Computed values

Crystal; Space group; Case; Functional; Result
1T-CrS2; -; (0001)-plane biaxial strain: +1.6%; r²SCAN; total magnetic moment per atom 0.71 μB/atom
YSc2N3; I4/mmm; -; r²SCAN; reciprocal of the direction-averaged inverse hole effective mass 0.364 m₀